## hydroxylated (101) face of α-cristobalite SiO2 with 4.9 OH nm⁻² present as single silanols, band of the Si-O stretch of OH bonded to Si (mixed with the bend of OH bonded to Si; motion of the slab's own bonds; 9 modes per cell) at the reacting site before the step O-SiMe3* + AlCl3 → O-AlCl2* + SiMe3Cl (earlier: SiMe3(NMe2) binds at O-H and loses NMe2 as HNMe2), A_cell = 1.6 nm²
DFT (PBEsol) results
remark: not checked against measurements
infrared intensity (per cell, field normal to the surface): 530 km/mol

## otherwise unpassivated Si(001)-2×1 surface, band of the Si-Cl stretch of Cl bonded to Si (one mode per cell) at the reacting site before the step Cl* + H* → HCl(g) (at neighbouring atoms of two dimers in one row (Si-Cl and C-H)), A_cell = 2.4 nm²
DFT (PBEsol) results
remark: not checked against measurements
infrared intensity (per cell, field normal to the surface): 29 km/mol

## a-InGaZnO4 with 6.9 surface OH sites per nm², band of the O-C stretch of CH2 bonded to C and O (mixed with the C-C stretch of CH3 bonded to C; 2 modes per cell) at the reacting site after the step O-H* + Si(OEt)4 → O-Si(OEt)3* + EtOH, A_cell = 1.2 nm²
DFT (PBEsol) results
remark: not checked against measurements; one small patch, and a learned potential made the glass; the product may have lower forms
infrared intensity (per cell, field normal to the surface): 53 km/mol

## hydroxylated α-Al2O3(0001), with 15.3 bridging OH per nm², band of the O-H stretch of hydrogen-bonded OH bonded to two Al and Hf (the lower in wavenumber of 2 such; one mode per cell) at the reacting site after the step O-H* + Hf(OMe)4 → O-Hf(OMe)3* + MeOH, 1.4 nm² cell
DFT (PBEsol) results
remark: not checked against measurements; the product may have lower forms
infrared intensity (per cell, field normal to the surface): 0.4 km/mol